Calculated properties

compound	symmetry	system	functional	remark	substitution energy E_sub [eV]
Ba6Ag5Ga	#12	point defect Zn_Ag (site 3 of 3), 1 in 10	PET-OMAD-S (machine-learned potential)	-	0.10
Ba2LaPd4Sn3	C222	Sr substituting for Ba, 1 in 6	r²SCAN	-	0.04
LaCuSe2	#14	point defect P_Se (3-fold site), 1 in 16	vdW-DF-cx	doubtful: it includes the strain energy of another functional's geometry	1.52
L12 AuCu3	-	point defect Ag_Cu, 1 in 24	r²SCAN	-	0.33
matlockite-type CaHCl	-	point defect Se_Cl, 1 in 16	HSE06	-	2.95
MgCd2Te3	#9	point defect Pb_Cd (site 2 of 2), 1 in 12	MACE-MPA-0 (machine-learned potential)	-	0.80
TiTaSn4	#140	point defect Nb_Ti, 1 in 4	r²SCAN	-	0.51
TiAu4	#12	point defect Bi_Ti, 1 in 6	LDA	doubtful: it includes the strain energy of another functional's geometry	2.66
y-Y2Si2O7	-	point defect Sn_Y, 1 in 8	r²SCAN	-	7.57
Sc7AlN8	P2/m	As substituting for N (site 3 of 4), 1 in 16	r²SCAN	doubtful: a reported test of magnetic order or of stability may not show what is said of it	5.03
fluorite-type CoSi2	#225	point defect Cd_Co, 1 in 16	r²SCAN	-	3.76
MoP	P3m1	Y substituting for Mo, 1 in 18	r2SCAN+SOC	doubtful: it includes the strain energy of another functional's geometry	0.38
SrRuIrSi2	#119	point defect Ag_Ru, 1 in 5	PET-OMAD-S (machine-learned potential)	-	1.51
YVO4	I41/amd	Ge substituting for V, 1 in 6	HSE06	doubtful: it includes the strain energy of another functional's geometry	5.90
Hf3C2Si	#194	point defect Mo_Hf (3-fold site), 1 in 18	PBEsol	-	1.38
Rb2CaZnF6	Fm-3m	S substituting for F, 1 in 24	PBEsol	-	5.91
Li2MnBr5	#8	point defect Ni_Mn, 1 in 4	r²SCAN	-	2.23
chalcopyrite MgGeAs2	-	point defect Ag_Mg, 1 in 10	PET-OMAD-S (machine-learned potential)	-	1.45
Ca3N	P63/mcm	C substituting for N, 1 in 6	HSE06	doubtful: it includes the strain energy of another functional's geometry	3.14
HfTiNi2Ge4	#99	point defect Ta_Hf, 1 in 4	optB86b-vdW	doubtful: it includes the strain energy of another functional's geometry	1.06
orthorhombic WP2	-	point defect Au_W, 1 in 12	PBEsol	-	3.49
Ni3CuAl4	#47	point defect Zn_Al (next to 8 Ni), 1 in 16	HSE06	-	0.83
tetragonal VIr	-	point defect Co_V, 1 in 16	PBEsol	-	0.56
CaRuPd2Ga4	#166	point defect Hf_Ca, 1 in 4	SevenNet-0 (machine-learned potential)	-	1.05